{"compound": "(01-12) Ho3Se2Sn surface", "space_group": "P-3m1", "method": "r²SCAN+rVV10", "surface energy [J m-2]": 0.75}
{"compound": "(001) Ca4N2S surface", "space_group": "I4_1/amd", "method": "r²SCAN+rVV10", "surface energy [J m-2]": 0.92}
{"compound": "(0001) AlB2-type B2Lu surface", "method": "r2SCAN", "surface energy [J m-2]": 3.19}
{"compound": "Sn5Te7", "space_group": "C2/m", "system": "(101) surface", "method": "r²SCAN+rVV10", "surface energy [J m-2]": 0.29}
{"compound": "(10-10) wurtzite CdS surface", "method": "r2SCAN", "surface energy [J m-2]": 0.42}
{"compound": "(201) Ba2La2Se5 surface", "space_group": "Cmce", "method": "r²SCAN+rVV10", "surface energy [J m-2]": 0.72}
{"compound": "(11-20) CdMg17S18Se18Zn18 surface", "space_group": "P3m1", "method": "r2SCAN", "surface energy [J m-2]": 0.51}
{"compound": "(110) AgGaMg2Te4 surface", "space_group": "I-42m", "method": "r²SCAN+rVV10", "surface energy [J m-2]": 0.43}
{"compound": "(100) ordered Ge0.5Si0.5S2 surface", "space_group": "I-4", "method": "r²SCAN+rVV10", "surface energy [J m-2]": 0.62}
{"compound": "(110) RuTcV2 surface", "space_group": "Fm-3m", "method": "r2SCAN", "surface energy [J m-2]": 2.90}
{"compound": "(106) As2Cu9S12Sb surface", "space_group": "I-42m", "method": "r2SCAN", "surface energy [J m-2]": 0.33}
{"compound": "(110) Cr3GaN surface", "space_group": "P-4m2", "method": "r2SCAN", "surface energy [J m-2]": 1.88}
{"compound": "Cs16OF15", "space_group": "R-3m", "system": "(01-15) surface", "method": "r2SCAN", "remark": "perhaps lowered by a distortion", "surface energy [J m-2]": 0.24}
{"compound": "(101) ordered BeCdSn2Sb0.125P3.875 surface", "space_group": "P1", "method": "r2SCAN", "surface energy [J m-2]": 0.81}
{"compound": "(20-1) Cu2HgSe2SiTe2 surface", "space_group": "C2", "method": "r2SCAN", "surface energy [J m-2]": 0.35}
{"compound": "(100) HfPb7Sn8Te16 surface", "space_group": "C2/m", "method": "r²SCAN+rVV10", "surface energy [J m-2]": 0.36}